SnPuNaCl$_{6}$ (space group P$\bar{3}$1c)
functional: r²SCAN+rVV10
magnitude of m$_{s}$(Pu) with SOC: 4.55 Bohr magnetons
net spin magnetisation including spin-orbit coupling: 4.86 μB per formula unit

Ag$_{4}$MgLa$_{5}$ (space group P4/mmm)
functional: r2SCAN
NN La–Ag separation: 3.28 Å
NN La–Mg separation: 3.43 Å

GaRh$_{6}$Ti (space group P4/mmm)
functional: r2SCAN
average volume per atom: 13.9 Å³/atom

CeRu2Ge2 (space group I4/mmm)
functional: r2SCAN
NN Ru–Ge separation: 2.43 Å
NN Ce–Ru separation: 3.28 Å

V$_{4}$Pd$_{3}$Te$_{16}$ (space group C2/m)
functional: r²SCAN+rVV10
electron occupation of the 5p subshell per tellurium atom: 4.2
occupied Te 5p band center relative to the Fermi level: -2.99 eV

Y2CoPt4Ga3 (space group P-4m2)
functional: r2SCAN
electron occupation of the 4s subshell per gallium atom: 1.2
occupied Ga 4s band center relative to the Fermi level: -7.26 eV
electron occupation of the 4p subshell per gallium atom: 2.4
occupied Ga 4p band center relative to the Fermi level: -3.64 eV

Al$_{2}$Au$_{2}$MgCa (space group P$\bar{3}$m1)
functional: r2SCAN
energy width ΔE of the hyperbolic window: 0.57 eV
mean imaginary part of the interband dielectric function from 800 to 2500 nm: 22

AlGa$_{3}$Pt$_{4}$Ca$_{2}$ (space group P$\bar{4}$m2)
functional: r2SCAN
G-modulus: 36.1 GPa
E: 98.3 GPa
Poisson's ratio σ: 0.36
mass density: 9.85 g cm⁻³
inverse volume compressibility: 119 GPa
universal elastic anisotropy index: 0.55

Sc$_{6}$P$_{3}$SeS$_{2}$ (space group C2/m)
functional: r2SCAN
ε$_{2}$^inter(3 eV): 7.9
ε$_{2}$^inter(5 eV): 8.0

Ga$_{2}$Au$_{3}$Pd$_{4}$ (space group C2/m)
functional: r2SCAN
gallium electric field gradient (V$_{zz}$): 8.25 ×10²¹ V/m²
asymmetry parameter η of the Ga EFG tensor: 0.35
magnitude of the Ga quadrupole coupling constant: 34.1 MHz
highest-frequency Ga NQR line: 17.4 MHz

RuScP (space group P$\bar{6}$2m)
functional: r2SCAN
Sc 3d partial density of states at the Fermi level per eV per Sc atom: 0.33
Ru 4d partial density of states at the Fermi level per eV per Ru atom: 0.38
P 3p partial density of states at the Fermi level per eV per P atom: 0.085

PdCaGe (space group Pnma)
functional: r2SCAN
NN Pd–Ge separation: 2.58 Å
NN Ca–Pd separation: 3.03 Å

MnCdCu$_{2}$S$_{4}$ (space group I$\bar{4}$2m)
functional: r2SCAN
magnitude of the S quadrupole coupling constant: 0.281 MHz
highest-frequency S NQR line: 0.141 MHz

AuKS$_{3}$ (space group C2/c)
functional: r²SCAN+rVV10
calculated energy gap: 2.03 eV

SnCoFeHf (space group F$\bar{4}$3m)
functional: r2SCAN
magnitude of m$_{s}$(Fe) with SOC: 1.74 Bohr magnetons
magnitude of m$_{s}$(Co) with SOC: 1.29 Bohr magnetons

ZrPbO$_{3}$ (space group R$\bar{3}$c)
functional: r2SCAN
effective hole mass parallel to the ab plane: 0.85 m₀
hole effective mass along the c axis: 0.81 m₀